Calculated properties

Compound  Method  Remark  ΔE_seg (reference: most stable solute site in bulk Ag, negative = segregation favored) [eV]
intergranular diffusion of C along the Σ5 (310)[001] symmetrical tilt boundary in fcc Ag  DFT (r2SCAN)  this method missed its lab check  -0.55